Simulation summary

Calculations on a F substitutional on O (site 2 of 4) in orthorhombic WTi₂IrO₈ (space group #35) (12.5% F) with optPBE-vdW yield a density of states within about 0.4 eV of the Fermi level of 0.435 states/eV per atom.

With LDA (VWN), we obtain for an Al substitutional on Nb in L12 NbIr₃ (1 in 8) a density of states within about 0.4 eV of the Fermi level of 0.515 states/eV per atom.